Calculated properties

DFT (r2SCAN) gives Pt in dilute solid solution in CsCl-type RuSi [Pm-3m] (remark: it replaces Ru; with a chemical potential of -0.78 eV for the replaced atom) a heat of solution from its element of 0.81 eV.
DFT (r2SCAN) gives a dilute Zr solute on Nb's site in NbN [Fm-3m] (remark: with a chemical potential of -0.69 eV for the replaced atom) a heat of solution from its element of -2.41 eV.